Calculated properties

crystal  symmetry  method  remark  top zone-centre optical mode [cm^-1]
tetragonal Zr2FeIn  P4/mmm  MACE-MPA-0 (machine-learned potential)  without LO-TO splitting  175